Computed values

| formula | case | theory | remark | Ga 1s binding energy shift without final-state effects, relative to the Ga average in the defect-free film [eV] | Ga 1s binding energy shift in the initial-state approximation, relative to the same atom without the defect [eV] |
|---|---|---|---|---|---|
| a-GaZnO (Ga:Zn = 2:1) | Ga atom (bonded to 5 O; to 4 O without the defect; 3.92 Å from the defect) at an O vacancy with one H 2.5 Å away (charge -1; as H on metal; the missing O was bonded to 2 Ga and 2 Zn; the metals nearest to the vacant site are Zn at 1.6 Å, Ga at 2.1 Å, Ga at 2.2 Å, Zn at 2.4 Å and Ga at 3.6 Å) | r2SCAN | not checked against measurements; a learned potential made the glass; metals trap two of the electrons; without the cell's charged background, about 0.2 eV higher per unit of positive charge; with the core hole its sign may differ | 0.33 | -0.24 |